Relaxed structures from a DFT study of a Ga vacancy near the interface of Al2O3 on As-terminated In0.5Ga0.5As(001)

They can include metastable forms and reference structures, such as a clean host or a free molecule. Learned potentials proposed many of the starting structures, and made any amorphous part.

A periodic cell (Al58As56Ga23H4In24O81, charge -1), relaxed in r2SCAN:
246
Lattice="11.849 0 0 0 11.7451 0 -0.5169 -0.4714 31.2563" pbc="T T T"
As 7.901 2.094 0.12
As 4.177 4.871 0.245
As 8.135 7.906 0.246
As 0.895 0.796 0.261
H 5.281 5.916 0.295
As 10.786 5.111 0.467
As 0.81 6.772 0.509
As 3.472 9.479 0.643
As 9.644 9.866 0.589
In 0.042 2.932 1.522
In 5.835 8.903 1.525
In 5.81 3.118 1.637
Ga 2.7 11.628 1.594
Ga 8.558 0.17 1.709
Ga 2.713 5.938 1.933
Ga 9.073 6.171 1.878
In 11.766 8.854 1.873
As 4.185 1.501 2.997
As 10.139 1.587 3.07
As 7.477 4.602 3.092
As 4.278 7.407 3.212
As 7.307 10.359 3.202
As 1.495 4.31 3.291
As 1.478 10.34 3.34
As 10.22 7.525 3.519
In 5.751 0.147 4.636
Ga 8.792 3.043 4.567
In 11.675 0.128 4.656
Ga 2.953 2.946 4.664
In 5.834 5.934 4.685
Ga 2.909 8.864 4.703
In -0.035 5.869 4.763
Ga 8.738 8.988 4.774
As 1.515 1.547 6.131
As 7.427 1.591 6.088
As 4.284 4.429 6.164
As 10.124 4.455 6.163
As 1.556 7.404 6.178
As 7.392 7.452 6.176
As 4.235 10.392 6.169
As 10.14 10.427 6.204
Ga 2.878 0.122 7.623
Ga 8.794 0.165 7.618
In -0.057 3.036 7.625
Ga 2.919 5.937 7.604
Ga 8.792 5.992 7.612
In -0.059 8.916 7.61
In 5.911 3.041 7.66
In 5.842 8.945 7.665
As 4.257 1.607 9.101
As 10.182 1.588 9.109
As 1.524 4.542 9.1
As 7.483 4.54 9.149
As 4.258 7.405 9.081
As 10.172 7.457 9.081
As 1.52 10.417 9.09
As 7.468 10.436 9.106
Ga 2.907 8.921 10.489
In -0.056 0.145 10.594
In 5.896 0.185 10.571
Ga 2.919 3.116 10.568
Ga 8.893 3.087 10.606
In -0.114 5.979 10.577
In 5.839 5.984 10.617
Ga 8.85 8.963 10.565
As 4.335 10.335 11.914
As 1.577 1.636 12.02
As 7.489 7.472 12.012
As 1.446 7.555 11.968
As 7.462 1.704 12.063
As 4.254 4.537 12.133
As 10.227 10.424 12.09
As 10.301 4.456 12.168
Ga 3.093 0.16 13.309
Ga 2.844 6.17 13.402
Ga 8.869 0.252 13.464
Ga 8.804 5.953 13.459
In 6.005 9.046 13.493
In -0.037 8.958 13.63
In 5.815 3.006 13.699
In 0.214 3.092 13.738
As 4.187 7.668 14.773
As 1.665 10.606 14.904
As 4.063 1.569 14.991
As 10.088 7.401 14.959
As 7.565 10.582 14.962
As 10.238 1.714 15.097
As 7.405 4.684 15.065
As 1.651 4.886 15.201
In 11.53 -0.212 16.312
In 5.67 0.102 16.358
In 5.471 6.073 16.374
Ga 8.854 9.003 16.384
Ga 3.018 9.141 16.382
Ga 8.781 3.233 16.518
As 3.6 4.187 16.579
In -0.247 6.057 16.628
As 6.67 8.14 17.571
As 0.954 8.208 17.567
As 7.318 1.694 17.712
H 8.411 0.648 17.751
As 10.833 9.684 18.008
As 4.894 9.888 17.978
As 10.169 4.527 18.267
As 3.329 1.288 18.761
Al 3.036 3.715 18.93
H 1.288 8.009 19.028
O 9.503 11.33 19.631
O 1.474 4.281 19.682
O 6.949 5.661 19.671
O -0.043 1.698 19.759
Al -0.107 3.485 19.893
Al 6.88 7.619 19.95
Al 8.697 5.555 19.951
Al 7.294 1.711 20.168
O 3.885 4.823 20.172
Al 10.324 0.894 20.346
Al 1.512 0.866 20.35
O 9.038 2.182 20.437
O 8.732 7.319 20.403
O 6.888 9.348 20.391
Al 8.216 10.508 20.409
O 6.986 0.015 20.562
O 5.898 2.657 20.746
Al 5.512 5.361 20.67
Al 5.496 10.563 20.682
Al 2.209 5.467 20.902
O 5.399 7.125 20.971
Al 4.187 1.681 21.051
O 0.729 11.235 21.071
O 2.579 7.187 21.26
O 8.829 4.739 21.545
O 4.685 0.119 21.637
O 2.319 1.867 21.592
O 0.4 5.936 21.559
O 11.214 3.417 21.657
Al 9.651 8.114 21.749
O 11.398 8.487 21.771
O 9.097 9.831 21.824
Al 4.084 7.915 21.918
O 4.576 9.567 21.878
Al 9.283 3.059 22.015
O 10.408 0.77 22.173
Al 0.443 10.029 22.244
O 6.269 4.937 22.29
Al 1.009 7.485 22.254
Al 6.095 3.159 22.508
O 2.259 4.65 22.456
O 7.706 2.329 22.594
O 4.383 2.648 22.673
Al 0.385 4.61 22.753
Al 7.904 5.602 22.818
Al 2.633 3.02 22.916
O 1.791 9.135 22.859
O 8.947 7.043 23
Al 9.693 11.027 22.967
Al 11.414 1.937 23.169
Al 4.621 10.972 23.279
O 0.918 3.02 23.588
O 3.948 7.49 23.677
O 11.204 10.467 23.663
O 9.982 2.819 23.752
O 8.399 -0.132 23.952
O 5.85 0.666 23.992
O 1.145 7.13 24.009
O 3.419 0.49 24.121
Al 7.433 1.374 24.075
O 5.96 9.888 24.141
O 8.287 4.692 24.304
O 11.339 5.104 24.305
O 6.134 3.12 24.399
Al 2.458 8.445 24.437
O 0.259 1.043 24.542
Al 4.581 1.853 24.509
O 6.855 6.624 24.5
Al 8.555 7.422 24.732
O 8.787 9.107 24.672
O 3.593 9.879 24.694
O 3.072 3.103 24.754
Al 5.135 6.994 24.846
Al 7.545 10.254 24.777
Al 9.896 4.216 24.897
Al 6.606 4.738 25.079
Al -0.195 11.266 25.177
Al 1.401 2.252 25.306
O 4.874 5.312 25.341
Al 0.619 6.081 25.305
Al 2.9 11.343 25.603
O 7.872 1.588 25.818
Al 5.156 9.776 25.777
O 1.239 10.573 25.85
Al 3.415 4.464 25.87
O 2.208 5.675 25.984
O 9.455 6.679 26
O 2.121 8.268 26.225
O 10.407 0.116 26.342
O 4.837 1.959 26.327
O 5.137 8.033 26.275
O 2.334 1.129 26.379
O 0.686 3.352 26.406
O 6.907 10.176 26.429
O 9.75 3.424 26.469
Al 9.47 1.639 26.597
Al 6.492 2.375 26.638
O 6.792 4.139 26.728
O 4.281 10.966 26.794
O 0.139 6.684 26.907
O 11.025 9.187 27.145
Al 10.398 7.492 27.241
Al 1.032 9.412 27.244
Al 1.99 6.859 27.448
O 3.314 3.742 27.522
Al 3.39 1.922 27.571
Al 10.573 10.796 27.819
Al 5.06 7.563 28.008
Al 7.606 9.936 28.033
Al 0.959 3.526 28.092
O 3.705 6.435 28.202
O 8.378 8.382 28.192
O 6.826 1.978 28.312
Al 9.569 3.667 28.285
Al 6.653 4.823 28.339
O 9.309 1.869 28.37
O 0.369 11.016 28.363
O 6.47 6.566 28.455
O 8.955 11.063 28.464
O 1.686 8.37 28.604
Al 4.67 11.097 28.55
O 1.768 2.033 28.722
O 11.205 4.027 28.785
O 8.351 4.87 28.821
O 1.535 5.204 28.759
O 4.595 9.083 28.785
O 4.391 1.215 28.896
O 10.236 6.723 28.874
O 6.492 11.075 28.889
Al 3.482 4.826 28.981
Al 7.898 0.72 29.055
Al 8.347 6.836 29.075
O 2.881 10.965 29.131
O 5.322 4.017 29.17
Al 1.453 0.348 29.319
Al -0.242 5.661 29.436
Al 2.944 9.223 29.542
Al 5.62 2.271 29.586
H 9.521 9.603 30.406

A periodic cell (Al58As56Ga23H4In24O81, charge -3, net moment 2 μB), relaxed in r2SCAN:
246
Lattice="11.849 0 0 0 11.7451 0 -0.5169 -0.4714 31.2563" pbc="T T T"
As 8.33 1.9 0.228
As 4.1 4.931 0.199
As 0.92 0.75 0.284
H 5.286 5.875 0.295
As 8.159 7.832 0.26
As 10.735 5.007 0.47
As 0.743 6.68 0.511
As 3.506 9.463 0.632
As 9.701 9.756 0.601
In 5.91 2.93 1.266
In 5.868 8.87 1.523
In 0.015 2.86 1.553
Ga 2.75 11.609 1.614
Ga 8.738 0.055 1.759
Ga 2.702 5.945 1.909
Ga 9.056 6.06 1.905
In 11.797 8.774 1.884
As 4.274 1.494 2.919
As 7.433 4.444 2.986
As 10.229 1.499 3.188
As 4.301 7.374 3.209
As 7.366 10.305 3.208
As 1.523 4.275 3.267
As 1.511 10.28 3.337
As 10.226 7.446 3.516
In 5.782 0.115 4.592
Ga 3.014 2.907 4.607
Ga 8.798 2.987 4.551
In 5.87 5.837 4.613
In 11.762 0.055 4.734
Ga 2.945 8.822 4.71
In -0.011 5.809 4.762
Ga 8.761 8.917 4.78
As 1.595 1.52 6.135
As 7.442 1.54 6.087
As 4.311 4.388 6.144
As 7.4 7.372 6.15
As 10.132 4.407 6.157
As 1.576 7.358 6.175
As 4.274 10.365 6.156
As 10.163 10.357 6.22
Ga 2.928 0.087 7.633
Ga 8.815 0.114 7.616
In -0.034 2.987 7.606
Ga 2.941 5.888 7.596
Ga 8.813 5.949 7.609
In -0.034 8.861 7.628
In 5.868 8.89 7.639
In 5.926 2.996 7.652
As 10.206 1.543 9.102
As 4.283 1.573 9.118
As 1.539 4.495 9.094
As 7.498 4.499 9.142
As 4.276 7.367 9.07
As 10.186 7.412 9.092
As 1.549 10.38 9.089
As 7.48 10.388 9.098
Ga 2.928 8.876 10.495
In -0.032 0.106 10.601
In 5.919 0.143 10.581
Ga 8.907 3.046 10.6
Ga 2.924 3.071 10.58
In -0.089 5.941 10.584
In 5.855 5.946 10.612
Ga 8.872 8.938 10.569
As 4.35 10.299 11.921
As 1.588 1.596 12.042
As 7.5 7.444 12.003
As 1.452 7.533 11.976
As 7.481 1.666 12.063
As 4.26 4.507 12.129
As 10.236 10.4 12.097
As 10.312 4.417 12.16
Ga 3.075 0.082 13.346
Ga 8.818 5.927 13.448
Ga 2.847 6.139 13.401
Ga 8.914 0.254 13.497
In 6.022 9.012 13.501
In 5.83 2.977 13.688
In -0.022 8.965 13.66
In 0.175 3.023 13.761
As 4.194 7.634 14.772
As 10.101 7.378 14.944
As 1.619 10.611 14.946
As 4.089 1.526 14.978
As 7.601 10.54 14.958
As 7.402 4.674 15.052
As 10.279 1.618 15.159
As 1.649 4.84 15.189
In 5.702 0.055 16.333
Ga 3.004 9.128 16.348
Ga 8.816 3.2 16.445
In 5.471 6.055 16.392
Ga 8.926 9.004 16.404
As 3.6 4.158 16.579
In -0.236 6.04 16.616
In 0.02 0.058 16.755
As 6.667 8.136 17.566
As 0.957 8.179 17.568
H 8.411 0.651 17.749
As 7.322 1.698 17.667
As 10.826 9.629 18.017
As 4.879 9.87 17.97
As 10.151 4.531 18.262
As 3.321 1.299 18.78
Al 3.026 3.729 18.928
H 1.32 7.931 19.015
O 9.501 11.353 19.634
O 1.465 4.301 19.687
O 6.941 5.669 19.676
O -0.056 1.737 19.801
Al -0.126 3.522 19.896
Al 6.868 7.637 19.939
Al 8.689 5.568 19.954
Al 7.276 1.727 20.108
O 3.874 4.846 20.174
Al 10.306 0.923 20.345
Al 1.496 0.891 20.358
O 9.01 2.203 20.441
O 8.711 7.332 20.415
O 6.879 9.364 20.399
Al 8.206 10.528 20.393
O 6.969 0.033 20.518
O 5.906 2.675 20.74
Al 5.503 5.38 20.667
Al 5.482 10.581 20.666
Al 2.202 5.492 20.897
O 5.389 7.143 20.971
Al 4.179 1.699 21.056
O 0.708 11.265 21.085
O 2.568 7.214 21.259
O 2.305 1.88 21.61
O 8.817 4.757 21.558
O 0.39 5.963 21.552
O 4.702 0.145 21.65
O 11.199 3.447 21.67
Al 9.624 8.146 21.748
O 11.373 8.512 21.784
O 9.073 9.869 21.833
Al 4.076 7.939 21.91
O 4.552 9.594 21.866
Al 9.258 3.069 22.024
O 10.382 0.809 22.177
Al 0.994 7.516 22.242
O 6.256 4.959 22.287
Al 0.411 10.057 22.25
Al 6.091 3.179 22.497
O 2.25 4.678 22.453
O 7.697 2.353 22.63
O 4.376 2.677 22.661
Al 0.374 4.642 22.75
Al 7.888 5.624 22.826
Al 2.629 3.048 22.915
O 1.767 9.169 22.856
O 8.928 7.071 23.004
Al 9.661 11.072 22.975
Al 11.408 1.975 23.158
Al 4.612 11.006 23.281
O 0.911 3.06 23.592
O 3.936 7.516 23.673
O 11.173 10.502 23.667
O 9.975 2.84 23.765
O 8.385 -0.074 23.985
O 5.834 0.687 24.032
O 1.135 7.157 23.993
O 3.411 0.536 24.125
Al 7.399 1.432 24.128
O 5.946 9.917 24.132
O 8.272 4.713 24.316
O 11.317 5.141 24.297
O 6.111 3.147 24.381
Al 2.444 8.478 24.427
O 0.261 1.071 24.522
Al 4.581 1.895 24.533
O 6.838 6.642 24.495
Al 8.525 7.461 24.729
O 8.757 9.146 24.661
O 3.576 9.918 24.682
O 3.07 3.138 24.755
Al 5.121 7.011 24.842
Al 7.523 10.301 24.78
Al 9.885 4.237 24.898
Al 6.592 4.735 25.095
Al -0.212 11.308 25.173
Al 1.388 2.287 25.296
Al 0.6 6.117 25.289
O 4.865 5.335 25.361
Al 2.885 -0.362 25.598
Al 5.139 9.81 25.769
O 1.224 10.615 25.845
O 7.817 1.61 25.892
Al 3.393 4.499 25.877
O 2.189 5.714 25.962
O 9.419 6.73 26.004
O 2.101 8.31 26.213
O 10.397 0.165 26.34
O 5.122 8.068 26.255
O 2.32 1.169 26.374
O 4.829 2.014 26.361
O 0.664 3.388 26.389
O 6.883 10.206 26.429
O 9.731 3.458 26.472
Al 9.445 1.674 26.615
O 6.783 4.14 26.747
Al 6.471 2.378 26.79
O 4.265 11.005 26.783
O 0.113 6.735 26.875
O 11.007 9.231 27.134
Al 10.379 7.536 27.232
Al 1.016 9.456 27.24
Al 1.965 6.896 27.437
O 3.236 3.783 27.531
Al 3.351 1.962 27.585
Al 10.555 10.836 27.817
Al 5.048 7.604 27.989
Al 7.584 9.984 28.038
Al 0.963 3.579 28.071
O 3.687 6.488 28.16
O 8.357 8.429 28.208
Al 9.56 3.705 28.299
Al 6.635 4.87 28.339
O 9.287 1.915 28.373
O 6.459 6.612 28.43
O 0.352 11.053 28.356
O 8.939 11.101 28.448
O 6.793 2.055 28.491
Al 4.651 11.143 28.544
O 1.667 8.41 28.594
O 1.728 2.063 28.719
O 1.502 5.296 28.71
O 11.204 4.074 28.769
O 8.336 4.915 28.814
O 4.582 9.122 28.763
O 4.359 1.255 28.889
O 10.228 6.763 28.861
O 6.466 11.121 28.885
Al 3.466 4.903 28.982
Al 7.906 0.749 29.14
O 5.258 4.109 29.124
Al 8.335 6.874 29.079
O 2.864 10.993 29.122
Al 1.434 0.375 29.334
Al -0.242 5.71 29.414
Al 2.938 9.25 29.537
Al 5.485 2.375 29.693
H 9.55 9.545 30.418

A periodic cell (Al58As56Ga23H4In24O81, net moment 1 μB), relaxed in r2SCAN:
246
Lattice="11.849 0 0 0 11.7451 0 -0.5169 -0.4714 31.2563" pbc="T T T"
As 7.895 2.096 0.12
As 8.135 7.922 0.245
As 0.898 0.811 0.264
As 4.186 4.895 0.253
H 5.289 5.941 0.286
As 10.818 5.156 0.477
As 0.842 6.819 0.509
As 3.48 9.506 0.647
As 9.644 9.883 0.591
In 0.057 2.958 1.516
In 5.842 8.928 1.526
In 5.819 3.148 1.64
Ga 2.709 11.658 1.596
Ga 8.559 0.188 1.713
Ga 2.726 5.973 1.939
Ga 9.082 6.209 1.88
In 11.776 8.889 1.873
As 4.189 1.541 3.008
As 10.143 1.619 3.068
As 7.489 4.634 3.094
As 4.284 7.443 3.223
As 7.308 10.386 3.211
As 1.5 4.345 3.294
As 1.483 10.376 3.346
As 10.229 7.562 3.524
In 5.754 0.182 4.636
Ga 8.799 3.076 4.567
In 11.677 0.167 4.654
Ga 2.958 2.99 4.672
In 5.844 5.968 4.685
Ga 2.912 8.901 4.708
In -0.027 5.905 4.764
Ga 8.745 9.024 4.777
As 1.516 1.588 6.136
As 7.427 1.63 6.096
As 4.281 4.487 6.183
As 10.127 4.497 6.168
As 1.554 7.448 6.19
As 7.393 7.491 6.182
As 4.234 10.435 6.176
As 10.14 10.471 6.215
Ga 2.873 0.163 7.625
Ga 8.789 0.209 7.625
In -0.052 3.082 7.621
Ga 2.922 6.003 7.627
Ga 8.794 6.035 7.611
In -0.059 8.963 7.617
In 5.906 3.083 7.657
In 5.843 8.99 7.663
As 4.253 1.646 9.107
As 10.185 1.637 9.113
As 1.526 4.588 9.107
As 7.475 4.588 9.148
As 4.25 7.497 9.12
As 10.161 7.509 9.089
As 1.518 10.467 9.11
As 7.459 10.478 9.121
Ga 2.906 9.016 10.549
In -0.069 0.186 10.6
In 5.875 0.215 10.581
Ga 8.887 3.136 10.587
Ga 2.922 3.16 10.562
In -0.111 6.037 10.563
In 5.844 6.051 10.605
Ga 8.841 9.011 10.576
As 1.54 1.717 12.029
As 7.484 1.716 12.045
As 7.466 7.54 12.036
As 1.439 7.606 11.979
As 4.299 10.469 12.033
As 10.271 4.528 12.145
As 4.258 4.589 12.115
As 10.217 10.467 12.109
Ga 2.981 0.301 13.415
Ga 2.825 6.191 13.382
Ga 8.855 0.271 13.495
Ga 8.816 6.036 13.453
In 5.976 9.097 13.537
In 5.899 3.104 13.612
In -0.034 9.015 13.637
In 0.109 3.133 13.705
As 4.144 7.675 14.785
As 4.206 1.712 15.032
As 10.108 7.445 14.975
As 7.529 10.631 15.007
As 1.652 10.654 14.971
As 10.216 1.722 15.125
As 7.466 4.697 15.051
As 1.605 4.878 15.143
In 5.504 6.034 16.258
In 11.503 -0.188 16.377
Ga 8.832 9.024 16.398
Ga 3.01 9.157 16.411
In 5.69 0.167 16.509
As 3.536 4.096 16.486
Ga 8.781 3.23 16.555
In -0.243 6.072 16.648
As 6.642 8.104 17.554
As 0.949 8.225 17.585
H 8.429 0.684 17.815
As 7.341 1.734 17.83
As 10.81 9.686 18.048
As 4.885 9.866 17.992
As 10.181 4.521 18.265
As 3.333 1.226 18.75
Al 3.03 3.632 18.916
H 1.298 8.024 19.041
O 1.477 4.237 19.644
O 6.948 5.636 19.641
O 9.504 11.311 19.626
O -0.032 1.663 19.757
Al -0.109 3.451 19.884
Al 8.691 5.538 19.943
Al 6.878 7.598 19.934
O 3.885 4.797 20.098
Al 1.515 0.825 20.347
Al 7.321 1.703 20.324
Al 10.345 0.852 20.367
O 9.086 2.161 20.448
O 8.728 7.3 20.386
O 6.895 9.331 20.361
Al 8.226 10.486 20.419
O 7.004 -0.009 20.626
Al 5.509 5.334 20.637
O 5.859 2.644 20.745
Al 5.512 10.536 20.705
Al 2.207 5.434 20.871
O 5.396 7.099 20.942
Al 4.188 1.652 21.054
O 0.732 11.196 21.062
O 2.59 7.15 21.24
O 8.813 4.732 21.539
O 0.41 5.904 21.531
O 4.672 0.086 21.632
O 2.334 1.84 21.565
O 11.209 3.407 21.641
Al 9.66 8.084 21.733
O 11.407 8.455 21.761
O 9.11 9.798 21.817
Al 4.087 7.884 21.91
O 4.593 9.532 21.88
Al 9.3 3.066 22.004
O 10.425 0.709 22.187
Al 1.02 7.451 22.239
Al 0.448 9.995 22.247
O 6.256 4.926 22.267
O 2.261 4.604 22.418
O 7.681 2.291 22.509
Al 6.069 3.159 22.504
O 4.374 2.618 22.682
Al 0.388 4.58 22.733
Al 7.887 5.601 22.822
O 1.801 9.098 22.846
Al 2.625 2.983 22.911
O 8.954 7.026 22.987
Al 9.691 10.965 22.997
Al 11.398 1.89 23.186
Al 4.614 10.942 23.285
O 0.911 2.976 23.566
O 9.961 2.789 23.732
O 3.954 7.458 23.667
O 11.22 10.428 23.675
O 8.39 -0.132 23.935
O 5.846 0.647 23.981
O 1.156 7.085 23.99
O 3.411 0.463 24.117
Al 7.423 1.376 24.052
O 5.957 9.872 24.141
O 8.29 4.665 24.289
O 11.343 5.069 24.288
O 6.164 3.095 24.372
Al 2.462 8.41 24.431
Al 4.573 1.823 24.505
O 6.866 6.604 24.469
O 0.24 1.023 24.569
O 8.789 9.124 24.621
O 3.063 3.083 24.747
Al 8.562 7.434 24.711
O 3.591 9.852 24.689
Al 5.143 6.964 24.835
Al 7.537 10.261 24.775
Al 9.897 4.187 24.886
Al 6.621 4.709 25.08
Al -0.196 11.235 25.192
Al 1.399 2.232 25.31
O 4.888 5.28 25.327
Al 0.628 6.042 25.293
Al 2.9 11.318 25.606
O 7.867 1.567 25.805
Al 5.157 9.747 25.777
Al 3.424 4.439 25.867
O 1.243 10.554 25.861
O 2.221 5.654 25.975
O 9.449 6.688 25.983
O 2.114 8.242 26.217
O 10.391 0.079 26.343
O 4.838 1.95 26.314
O 5.143 8.002 26.267
O 2.338 1.11 26.375
O 0.687 3.345 26.398
O 6.91 10.152 26.428
O 9.751 3.395 26.455
Al 9.462 1.607 26.593
Al 6.494 2.345 26.644
O 6.796 4.109 26.727
O 4.286 10.945 26.787
O 0.14 6.652 26.887
O 11.026 9.162 27.143
Al 10.411 7.463 27.231
Al 1.033 9.389 27.246
Al 1.987 6.833 27.444
O 3.316 3.725 27.52
Al 3.385 1.906 27.571
Al 10.564 10.766 27.827
Al 5.061 7.538 28.005
Al 7.597 9.918 28.04
Al 0.953 3.512 28.089
O 3.703 6.413 28.197
O 8.362 8.366 28.199
O 6.823 1.953 28.315
Al 9.566 3.643 28.274
Al 6.652 4.796 28.341
O 9.303 1.847 28.363
O 0.358 10.995 28.371
O 6.468 6.538 28.456
O 8.949 11.042 28.473
Al 4.666 11.078 28.546
O 1.688 8.346 28.6
O 1.763 2.016 28.713
O 11.198 4.002 28.783
O 8.352 4.846 28.818
O 1.527 5.184 28.761
O 4.592 9.061 28.778
O 4.387 1.195 28.89
O 10.234 6.702 28.863
O 6.485 11.059 28.891
Al 3.479 4.809 28.982
Al 7.896 0.701 29.06
Al 8.344 6.818 29.069
O 2.873 10.946 29.117
O 5.318 3.993 29.17
Al 1.448 0.332 29.314
Al -0.26 5.632 29.457
Al 2.943 9.206 29.537
Al 5.615 2.248 29.587
H 9.516 9.624 30.408

A periodic cell (Al58As56Ga23H4In24O81, charge +1), relaxed in HSE06:
246
Lattice="11.849 0 0 0 11.7451 0 -0.5169 -0.4714 31.2563" pbc="T T T"
As 7.952 2.068 0.214
As 4.187 4.773 0.235
As 0.927 0.75 0.253
As 8.139 7.785 0.279
As 10.758 4.966 0.441
H 5.295 5.808 0.351
As 0.768 6.63 0.527
As 9.632 9.732 0.643
As 3.486 9.384 0.655
In 0.02 2.829 1.556
In 5.829 8.788 1.563
Ga 2.698 11.529 1.609
In 5.772 3.01 1.699
Ga 8.567 0.055 1.755
Ga 2.697 5.809 1.935
Ga 9.058 6.022 1.884
In 11.74 8.711 1.915
As 4.163 1.377 3.027
As 10.143 1.463 3.105
As 7.452 4.481 3.121
As 4.261 7.276 3.214
As 7.298 10.237 3.219
As 1.473 4.194 3.302
As 1.456 10.219 3.335
As 10.2 7.366 3.536
Ga 8.764 2.907 4.593
In 5.724 0.005 4.653
In 11.658 -0.018 4.687
Ga 2.912 2.814 4.691
In 5.801 5.806 4.712
Ga 2.879 8.727 4.705
In -0.057 5.728 4.788
Ga 8.717 8.842 4.788
As 7.388 1.448 6.1
As 1.485 1.403 6.161
As 4.244 4.301 6.183
As 10.101 4.319 6.18
As 1.52 7.27 6.191
As 7.358 7.319 6.196
As 4.207 10.247 6.171
As 10.113 10.28 6.221
Ga 2.844 -0.049 7.642
Ga 8.746 0.014 7.629
In -0.099 2.89 7.639
Ga 2.876 5.805 7.631
Ga 8.763 5.852 7.626
In -0.104 8.759 7.628
In 5.843 2.875 7.659
In 5.805 8.811 7.678
As 4.239 1.408 9.13
As 10.138 1.434 9.106
As 1.484 4.386 9.117
As 7.414 4.385 9.116
As 4.212 7.297 9.106
As 10.133 7.314 9.116
As 1.478 10.244 9.111
As 7.417 10.291 9.137
Ga 2.858 2.9 10.549
In -0.119 -0.035 10.574
Ga 8.799 2.924 10.56
In -0.129 5.846 10.592
In 5.809 5.854 10.574
Ga 2.851 8.77 10.557
Ga 8.803 8.829 10.598
In 5.857 -0.002 10.651
As 1.45 1.484 12.022
As 4.229 4.352 12.046
As 7.405 7.338 12.023
As 1.415 7.387 12.044
As 4.256 10.206 12.041
As 7.484 1.502 12.109
As 10.177 4.316 12.074
As 10.182 10.29 12.124
Ga 2.832 -0.036 13.366
Ga 8.775 5.835 13.414
Ga 2.806 5.871 13.372
Ga 8.937 0.129 13.613
In -0.147 2.827 13.635
In 5.91 3.004 13.568
In 5.882 8.801 13.576
In -0.068 8.872 13.659
As 4.217 1.399 14.822
As 4.125 7.276 14.857
As 10.09 7.254 14.909
As 7.515 10.39 14.937
As 1.468 4.454 14.969
As 7.468 4.513 15.062
As 1.556 10.463 15.05
As 10.379 1.356 15.362
As 2.69 2.709 16.256
Ga 2.971 8.895 16.302
In 5.716 -0.114 16.425
In 5.625 5.855 16.42
Ga 8.92 8.899 16.369
Ga 8.84 2.981 16.47
In -0.253 5.858 16.537
In 0.418 -0.125 17.219
As 4.51 3.686 17.511
As 0.876 8.006 17.543
As 6.676 8.029 17.498
H 8.439 0.423 17.768
As 7.353 1.482 17.76
As 4.799 9.621 17.884
As 10.771 9.477 18.03
As 10.028 4.529 18.24
H 1.25 7.684 18.975
Al 2.979 3.89 19.302
O 9.559 -0.285 19.719
O 1.39 4.58 19.726
Al 1.42 0.85 19.768
O -0.067 1.902 19.847
O 6.844 5.829 19.77
Al -0.185 3.687 19.863
Al 6.896 7.778 19.898
O 2.724 2.235 20.041
Al 8.602 5.656 19.954
Al 7.385 1.706 20.207
O 6.93 9.532 20.225
O 4.454 0.201 20.266
O 8.731 7.416 20.387
Al 10.349 1.016 20.473
O 9.072 2.293 20.501
O 3.792 5.05 20.481
Al 8.299 10.62 20.502
Al 5.591 10.715 20.595
Al 4.335 1.807 20.707
O 5.932 2.678 20.661
Al 5.432 5.673 20.816
O 7.071 0.103 20.901
Al 2.112 5.744 21.002
O 5.409 7.435 21.044
O 1.063 -0.234 21.097
O 2.616 7.421 21.38
O 11.131 3.761 21.597
O 8.702 4.904 21.582
O 0.362 6.308 21.554
Al 9.807 8.181 21.63
O -0.34 8.806 21.799
O 9.119 9.819 21.848
Al 9.263 3.263 22
Al 4.111 8.239 21.993
O 4.705 9.952 22.009
O 10.481 0.734 22.249
O 6.172 5.044 22.343
Al 1.055 7.781 22.336
Al 0.608 10.336 22.268
O 4.189 2.604 22.376
Al 6.029 3.242 22.401
O 1.949 4.712 22.49
O 7.683 2.496 22.576
Al 0.141 4.937 22.612
Al 7.855 5.836 22.891
Al 2.67 3.241 22.995
O 9.233 7.101 22.959
O 1.893 9.341 22.967
Al 9.691 10.77 23.208
Al 11.351 1.839 23.325
O 1.195 2.401 23.392
Al 4.736 10.909 23.563
O 5.818 0.708 23.687
O 10.008 2.963 23.662
O 4.059 7.657 23.7
O 11.381 10.675 23.751
O 8.417 -0.039 23.965
Al 7.413 1.414 23.953
O 1.193 7.244 24.042
O 3.49 0.448 24.135
O 5.983 3.1 24.245
O 7.034 7.016 24.177
O 11.402 5.113 24.3
O 8.226 4.795 24.358
O 6.084 9.982 24.371
Al 4.591 1.844 24.495
Al 2.528 8.515 24.526
O 9.008 9.384 24.494
Al 8.76 7.656 24.59
O 3.226 3.252 24.696
Al 5.351 7.132 24.769
O 3.714 9.9 24.833
Al 9.885 4.269 24.881
Al 7.674 10.396 24.948
O -0.14 1.328 25.006
Al 6.598 4.539 25.076
Al 1.409 2.282 25.29
O 5.067 5.434 25.269
Al 0.756 6.071 25.296
Al -0.198 -0.377 25.355
Al 2.972 -0.379 25.678
O 7.843 1.616 25.746
Al 3.568 4.583 25.87
O 2.397 5.823 25.932
O 9.533 6.907 25.921
O 1.293 10.678 25.915
Al 5.281 9.784 25.986
O 2.418 1.222 26.298
O 4.912 1.886 26.281
O 0.909 3.583 26.29
O 5.294 8.028 26.304
O 2.166 8.368 26.285
O 10.249 -0.056 26.441
O 9.799 3.402 26.411
Al 9.488 1.599 26.543
O 7.078 10.187 26.582
O 6.76 4.019 26.728
Al 6.528 2.253 26.761
O 0.241 6.662 26.879
O 4.372 11.035 26.868
Al 10.527 7.477 27.24
O 11.097 9.178 27.252
Al 1.084 9.485 27.326
O 3.472 3.79 27.476
Al 2.073 6.92 27.466
Al 3.449 1.97 27.563
Al 1.045 3.59 28.019
Al 5.155 7.544 28.039
Al 10.581 10.755 27.964
O 3.776 6.451 28.217
Al 7.657 9.94 28.247
O 9.341 1.855 28.311
Al 9.639 3.635 28.256
Al 6.71 4.776 28.335
O 8.376 8.384 28.342
O 6.873 1.939 28.414
O 6.538 6.511 28.439
O 0.413 11.063 28.368
O 1.819 2.063 28.629
O 1.743 8.389 28.639
Al 4.715 11.147 28.637
O 11.284 4.016 28.702
O 8.416 4.831 28.75
O 1.617 5.211 28.733
O 9.012 11.04 28.706
O 10.293 6.676 28.83
O 4.66 9.084 28.769
O 4.426 1.265 28.906
Al 3.558 4.835 28.995
O 6.512 11.092 29.001
Al 8.4 6.797 29.106
Al 7.971 0.729 29.191
O 5.393 4.013 29.205
O 2.932 10.975 29.158
Al 1.507 0.387 29.348
Al -0.185 5.628 29.436
Al 3.019 9.219 29.575
Al 5.652 2.281 29.69
H 9.541 9.457 30.472
